Simulation summary

| formula | space group | case | functional | computed band-gap energy [eV] | observed |
|---|---|---|---|---|---|
| IrRu5 | P-6m2 | - | PBE | 0.0 | - |
| zinc-blende ZnS | F-43m | uniaxially strained by -2.4% along [111] | HSE06 | 3.4 | unstrained ZnS (cubic, F-43m): band gap 3.8 eV (single crystal) |
| γ-TiAl | P4/mmm | +3% biaxial strain in the (001) plane | PBE | 0.0 | unstrained TiAl (phase not stated): band gap 0 eV (metallic, no gap) |
| ordered K1.25Na0.75O | P-43m | - | PBE | 1.6 | - |